Simulation summary

monoclinic Ag2CdGeS4 in Pc | HSEsol | total magnetic moment per atom 0.00 μB/atom
trigonal La7Ti8Sb8O45(BO3) in P3 | HSE06 | total magnetic moment per atom 0.00 μB/atom
tetragonal Li2Mg3SnP4 in I-42m | r2SCAN | total magnetic moment per atom 0.00 μB/atom
trigonal BaSnGe in P3m1 | r2SCAN | total magnetic moment per atom 0.00 μB/atom
monoclinic Ca4HfGeO8 in P21/m | r2SCAN | total magnetic moment per atom 0.00 μB/atom
BaV2O6 in C222 | r2SCAN | total magnetic moment per atom 0.00 μB/atom
rhombohedral Mg8Si7PoF48 in R-3 | r2SCAN | total magnetic moment per atom 0.00 μB/atom
tetragonal Ag2PbMgSe4 in I-4 | HSEsol | total magnetic moment per atom 0.00 μB/atom